With PBEsol, we obtain for L21 MnNi2Si a heat of formation of -0.4 eV/atom.
Calculations on AgAuLi2Sn2 (space group P-6m2, hexagonal) with RPBE+D3 yield a heat of formation of -0.3 eV/atom.
Calculations on CHf5N4 (space group R-3m, rhombohedral) with PBEsol (remark: doubtful: it includes the strain energy of another functional's geometry) yield a heat of formation of -1.8 eV/atom.
With MACE-MPA-0 (machine-learned potential), we obtain for Cu3NaO2 (space group R-3m, rhombohedral) a heat of formation of -0.7 eV/atom.
Calculations on L10 NiCu (space group P4/mmm) with r²SCAN yield a heat of formation of 0.1 eV/atom.
With SevenNet-0 (machine-learned potential), we obtain for CoCuMo2 (space group P4/mmm) a heat of formation of 0.1 eV/atom.
With PBEsol, we obtain for Ti2PtPdSi2 (space group Pmn21) (remark: doubtful: it includes the strain energy of another functional's geometry) a heat of formation of -1.0 eV/atom.
With PBEsol, we obtain for CoNi6Pt (space group P4/mmm, tetragonal) a heat of formation of 0.0 eV/atom.
With PET-OMat-S (machine-learned potential), we obtain for Au3Ag2Cu7 (space group P-4m2) a heat of formation of 0.0 eV/atom.
With SCAN, we obtain for Y3Sc3AlN7 (space group R3m) (remark: doubtful: it includes the strain energy of another functional's geometry) a heat of formation of -1.9 eV/atom.
With optB88-vdW, we obtain for CN5Nb6 (space group C2/m, monoclinic) (remark: doubtful: it includes the strain energy of another functional's geometry) a heat of formation of -1.3 eV/atom.
Calculations on Co2NiSi6 (space group P-3m1, trigonal) with vdW-DF-cx yield a heat of formation of -0.5 eV/atom.
With WC, we obtain for O8Si3Zr (space group C222, orthorhombic) (remark: doubtful: it includes the strain energy of another functional's geometry) a heat of formation of -2.7 eV/atom.
With PET-OMat-S (machine-learned potential), we obtain for BaIn6Zr (space group P4/mmm, tetragonal) a heat of formation of -0.2 eV/atom.
With rSCAN, we obtain for In3B5C (space group Amm2) (remark: doubtful: it includes the strain energy of another functional's geometry) a heat of formation of 0.4 eV/atom.
With rev-vdW-DF2, we obtain for Si3TaV4 (space group I4/mcm, tetragonal) a heat of formation of -0.4 eV/atom.